Fd-3m C(100) on P-6m2 WC(10-10); r2SCAN+rVV10 (remark: an idealized interface; this method failed its lab check); inverse interface capacitance (electronic response only): -1.3 m²/F; ΔEOT (frozen ions): -0.5 Å